{"formula": "VPd6In", "sg": "P4/mmm", "case": "at 2.5 GPa", "xc": "rVV10", "DOS within ~0.2 eV of E_F [states/eV per atom]": 0.595, "electron spin polarization in an energy window around E_F [%]": 45.19, "maximum local spin moment [μB]": 0.631}